Simulation summary

We ran PET-OMat-S (machine-learned potential) on Ni₂CoPtSi₂ in P4mm and found that its ΔE_f is -0.5 eV per atom.
We ran r2SCAN meta-GGA on Ge₇C in Amm2 and found that its ΔE_f is 0.3 eV per atom.